HSE06 on r2SCAN+rVV10 geometries predicts that a freestanding (111)-oriented film of R3-phase HfO2 (3 cation layers thick) (surfaces labeled by the direction of P in the as-cut film, nothing adsorbed, axes of the 5.1 × 5.1 × 5.1 Å cell) (remark: not checked against measurements; the film left that phase as it relaxed, and what it became depends on the search) has a slab energy in excess of the bulk crystal divided by the total area of both surfaces of 1.019 J m-2, an energy with respect to the bulk monoclinic (P21/c) phase of 678.0 meV per cation and a vacuum level difference between the polar faces (positive minus negative) of 0.00 eV.
r2SCAN on r2SCAN+rVV10 geometries predicts that an unsupported (001) nanosheet comprising 6 cationic layers of t-ZrO2 (P42/nmc) (2 adsorbed H2O per face per 26 Å² surface unit cell, indices based on a 3.6 × 3.6 × 5.2 Å unit cell) (remark: not checked against measurements; the film left that phase as it relaxed, and what it became depends on the search) has a surface excess energy per unit area relative to the parent crystal and gaseous H2O at 0 K, averaged over both sides of -0.287 J m-2 and an E_form from bulk monoclinic P21/c and free molecular H2O at 0 K of 2.6 meV per cation.
r2SCAN+rVV10 predicts that an M-phase (P21/c) Hf0.5Zr0.5O2 (001) film with 4 layers of metal ions and vacuum on both sides (alternating Hf and Zr planes, in-plane lattice parameters relaxed, as-cut areas used, clean surfaces) (remark: not checked against measurements; the film left that phase as it relaxed, and what it became depends on the search) has a slab energy in excess of the bulk crystal divided by the total area of both surfaces of 1.307 J m-2, an energy with respect to the bulk monoclinic (P21/c) phase of 543.0 meV per cation and an absolute value of the vacuum-level discontinuity across the film of 0.00 eV.